First-principles data

[r2SCAN+U] Sr3Ca2V3O13 (space group P-1), (010) surface: adsorption energy of H on an anion = 0.40 eV
[r2SCAN] AlB2-type U2Ti: formation energy = -0.10 eV/atom